Simulation summary

HSE06 on r²SCAN geometries run on a-InGaZnO4 at a low density of 5.53 g/cm³, In atom (bonded to 6 O at 2.09 to 2.47 Å), defect-free, quenched sample 2 (remark: such values missed their lab check, which had only other elements; a learned potential made the glass) finished: indium-115 quadrupolar coupling C_Q = 243 MHz
LAK on r²SCAN geometries run on amorphous InGaZnO_x (In/Ga/Zn molar ratio 4/2/3), In atom (bonded to 6 O; 3.09 Å from the defect) at interstitial H (charge +1; as a hydroxyl; nearest metals Ga at 2.3 Å, Zn at 2.4 Å, Ga at 2.8 Å, In at 3.1 Å and Zn at 3.2 Å) (remark: such values missed their lab check, which had only other elements; a learned potential made the glass) finished: indium-115 quadrupolar coupling C_Q = -143 MHz